Crystal & Space group & Case & Theory & Remark & Result \\
\hline
Ca$_3$Ge(SO$_4$)$_2$(OH)$_6$·3H$_2$O & P6$_3$/mmc & - & r²SCAN & - & frequency of the highest polar LO mode 3623 1/cm \\
Pd$_3$Cs$_2$S$_4$ & Fmmm & - & r²SCAN+rVV10 & - & Cs root mean square displacement (1D RMSD) at 298 K 0.145 Å; Pd root mean square displacement (1D RMSD) at 298 K 0.113 Å; S root mean square displacement (1D RMSD) at 298 K 0.122 Å \\
Na$_2$Co(SeO$_4$)$_2$·2H$_2$O & P$\bar{1}$ & - & r²SCAN+U and HSE06 & - & frequency of the highest polar LO mode 3471 1/cm \\
Na$_3$SbO$_4$ & P2/c & valence-band holes & r²SCAN + SOC & The holes are so heavy that they may hop rather than move in bands, which the calculation assumes & peak τ-scaled power factor σS²/τ at 300 K 18 ×10¹⁰ W/(m K² s); peak τ-scaled power factor σS²/τ at 600 K 16 ×10¹⁰ W/(m K² s); peak τ-scaled power factor σS²/τ at 900 K 14 ×10¹⁰ W/(m K² s) \\
CaZnF4 & I41/a & - & r²SCAN & - & percentage lattice strain Δa/a at 1% volume dilatation 0.30; axial strain ε$_c$ (%) at a volume strain of 1% 0.40 \\
Nb$_3$Cs$_2$O$_5$Cl$_7$ & C2/c & - & r²SCAN+rVV10 & - & average phonon frequency of the Cs atoms 56 1/cm; average phonon frequency of the Nb atoms 240 1/cm; average phonon frequency of the O atoms 419 1/cm; average phonon frequency of the Cl atoms 168 1/cm \\
Pb3Ga3Ge2SbO14 & P321 & holes & HSE06 + SOC & - & Seebeck coefficient (1e+18 cm⁻³ doping, 600 K) 690 uV/K; Seebeck coefficient (1e+19 cm⁻³ doping, 600 K) 492 uV/K; Seebeck coefficient (1e+20 cm⁻³ doping, 600 K) 295 uV/K; Seebeck coefficient (1e+21 cm⁻³ doping, 600 K) 110 uV/K \\
Sr$_6$TeSe$_5$ & C2/m & - & r²SCAN+rVV10 and r²SCAN & - & Frohlich coupling strength for holes 2.10; hole polaron stabilization energy 52 meV; polaronic hole mass 1.0 mₑ; mean energy of the longitudinal polar phonons 24 meV \\
TlTbP2Se6 & P21 & - & r²SCAN+rVV10 & - & Tl root mean square displacement (1D RMSD) at 298 K 0.165 Å; Tb root mean square displacement (1D RMSD) at 298 K 0.107 Å; P root mean square displacement (1D RMSD) at 298 K 0.104 Å; Se root mean square displacement (1D RMSD) at 298 K 0.121 Å \\
KSbF$_6$ & P4$_2$/mcm & valence-band holes & HSE06 + SOC & The holes are so heavy that they may hop rather than move in bands, which the calculation assumes & Seebeck coefficient (1e+18 cm⁻³ doping, 600 K) 876 uV/K; Seebeck coefficient (1e+19 cm⁻³ doping, 600 K) 678 uV/K; Seebeck coefficient (1e+20 cm⁻³ doping, 600 K) 480 uV/K; Seebeck coefficient (1e+21 cm⁻³ doping, 600 K) 282 uV/K \\
In$_2$CaP$_2$ & R$\bar{3}$m & - & r²SCAN+rVV10 & - & Ca root mean square displacement (1D RMSD) at 0 K 0.053 Å; In root mean square displacement (1D RMSD) at 0 K 0.040 Å; P root mean square displacement (1D RMSD) at 0 K 0.050 Å \\
La$_6$BO$_6$N$_3$ & Cmcm & - & r²SCAN & - & nearest-neighbour B–N distance 1.47 Å; nearest-neighbour La–O distance 2.35 Å \\
PdRuHf$_2$Sb$_2$ & I$\bar{4}$2d & - & HSE06 + SOC & - & intrinsic electron or hole concentration at 600 K 2e+15 cm⁻³; intrinsic electron or hole concentration at 900 K 1.6e+17 cm⁻³ \\
CaBiVO5 & Pbca & - & r²SCAN & without LO-TO splitting & highest phonon wavenumber at q = 0 (without LO–TO splitting) 944 1/cm \\
BaTe$_3$O$_7$ & P2$_1$/c & - & r²SCAN & - & rms displacement of Ba along the a axis at 298 K 0.110 Å; root mean square displacement (RMSD) of Ba along the crystallographic b axis at 298 K 0.127 Å; u$_{rms}$,∥c(Ba, 298 K) 0.119 Å; rms displacement of Te along the a axis at 298 K 0.101 Å; root mean square displacement (RMSD) of Te along the crystallographic b axis at 298 K 0.094 Å; u$_{rms}$,∥c(Te, 298 K) 0.100 Å \\
In$_4$Sb$_2$S$_9$ & P$\bar{3}$c1 & - & r²SCAN & - & E_above_hull 82 meV/atom; cohesive energy 3.29 eV per atom; mass density 4.68 g/cm3; energy of formation including the spin-orbit interaction -0.530 eV per atom \\